compound  space group  theory  result
ZrNb4Mo5  P4/mmm  DFT-r2SCAN  energy width ΔE of the hyperbolic window 0.00 eV; mean imaginary part of the interband dielectric function from 800 to 2500 nm 39
In2FeLa6  #189  DFT-r2SCAN  occupation n_5s per In atom 1.2; centroid of the occupied In 5s PDOS (E_F = 0) -5.14 eV; occupation n_5p per In atom 2.2; centroid of the occupied In 5p PDOS (E_F = 0) -1.03 eV
Cr6LaS8  #148  DFT-r2SCAN  ΔH_f -1.16 eV per atom
Ca2SnSe4  Cmmm  DFT-HSE06  computed band gap E_g 1.19 eV
PaP2O6F2  #164  r²SCAN+rVV10  NN P–O separation 1.51 Å; NN P–F separation 1.56 Å; NN Pa–O separation 2.26 Å
Sn4Rh3MnLa2  #115  DFT-r2SCAN  avg. Bader vol. (La) 23.0 Å³; avg. Bader vol. (Mn) 16.0 Å³; avg. Bader vol. (Rh) 23.3 Å³; avg. Bader vol. (Sn) 22.8 Å³
AlGaSe3  #36  r²SCAN+rVV10 shifted to the HSE06 gap  long-wavelength index of refraction 2.65; ε_inf 7.00; refractive index at 589 nm 2.83; birefringence Δn at long wavelengths 0.218; birefringence Δn at 589 nm 0.265; direct absorption onset at α = 1 μm⁻¹ 2.92 eV
Zn2Eu2P3  #12  DFT-r2SCAN  second-order elastic constant C44 55.5 GPa; second-order elastic constant C55 47.1 GPa; second-order elastic constant C66 43.0 GPa; second-order elastic constant C15 -10.2 GPa; second-order elastic constant C25 3.3 GPa; second-order elastic constant C35 -4.0 GPa